DFT results

1. wurtzite AlN with 16.7% Zn and 16.7% Zr on the cation sublattice, (0001) growth plane, -2% biaxial strain, disorder represented by a single quasi-random Al<sub>32</sub>Zn<sub>8</sub>Zr<sub>8</sub>N<sub>48</sub> supercell: DFT-LDA (remark: the same calculation in r2SCAN+rVV10 missed its lab check) k_t² 7.7 %